Calculated properties

## amorphous InGaZnO4, In atom (bonded to 6 O; 3.05 Å from the defect) at interstitial H (charge +1; as a hydroxyl; nearest metals Zn at 2.4 Å, Ga at 2.5 Å, In at 2.8 Å, In at 2.9 Å and Zn at 2.9 Å)
DFT (r2SCAN) results
remark: not checked against measurements; a learned potential made the glass; includes a lasting rearrangement of the glass; without the cell's charged background, about 0.2 eV higher per unit of positive charge; with the core hole its sign may differ
initial-state In 1s binding-energy shift (relative to its element's mean in the defect-free film): -0.32 eV
initial-state In 1s binding-energy shift (relative to the same atom without the defect): -0.06 eV

## non-crystalline In–Ga–Zn oxide with [In]:[Ga]:[Zn] = 10:1:1, In atom (bonded to 6 O; 3.68 Å from the defect) at interstitial H (charge -1; as a hydroxyl; nearest metals In at 2.6 Å, In at 2.6 Å, In at 2.8 Å, In at 2.9 Å and In at 3.0 Å)
DFT (r2SCAN) results
remark: not checked against measurements; a learned potential made the glass; it may ionize in a larger cell; metals trap two of the electrons, and in HSE06 such forms are almost never as stable as charge +1; includes a lasting rearrangement of the glass; without the cell's charged background, about 0.2 eV higher per unit of positive charge; with the core hole its sign may differ
initial-state In 1s binding-energy shift (relative to its element's mean in the defect-free film): 0.10 eV
initial-state In 1s binding-energy shift (relative to the same atom without the defect): -0.18 eV

## non-crystalline In–Ga–Zn oxide with [In]:[Ga]:[Zn] = 4:1:1, In atom (bonded to 5 O; 3.75 Å from the defect) at interstitial H (charge -1; as H on metal; nearest metals In at 1.9 Å, In at 2.0 Å, Ga at 2.8 Å, In at 3.0 Å and In at 3.1 Å)
DFT (r2SCAN) results
remark: not checked against measurements; a learned potential made the glass; usually not the lowest form at this charge; without the cell's charged background, about 0.2 eV higher per unit of positive charge; with the core hole its sign may differ
initial-state In 1s binding-energy shift (relative to its element's mean in the defect-free film): 0.25 eV
initial-state In 1s binding-energy shift (relative to the same atom without the defect): -0.04 eV

## non-crystalline In–Ga–Zn oxide with [In]:[Ga]:[Zn] = 5:1:3, In atom (bonded to 5 O; 3.51 Å from the defect) at an O vacancy holding one H (charge +1; as H on metal; the missing O was bonded to 3 In and 1 Zn; nearest metals In at 1.9 Å, In at 2.5 Å, In at 2.5 Å, Zn at 2.6 Å and In at 3.3 Å)
DFT (r2SCAN) results
remark: not checked against measurements; a learned potential made the glass; includes a lasting rearrangement of the glass; without the cell's charged background, about 0.2 eV higher per unit of positive charge; with the core hole its sign may differ
initial-state In 1s binding-energy shift (relative to its element's mean in the defect-free film): 0.31 eV
initial-state In 1s binding-energy shift (relative to the same atom without the defect): -0.11 eV